Simulation summary

Compound; Symmetry; Case; Functional; Remark; CBM effective mass [m0]
trigonal ordered W0.5Mo0.5Se0.75Te1.25; P3m1; -; rev-vdW-DF2; doubtful: the gap is so narrow that the bands may be inverted; 0.68
MgZn2S3; Cc; +5.4% shear strain between [001] and [010]; DFT-LDA; -; 0.20
orthorhombic LiFeZr2O6; Amm2; -; DFT (PBEsol); "not the ground state; doubtful"; 3.68
rhombohedral Ga3PO7; R3m; -; DFT (PBE); -; 0.33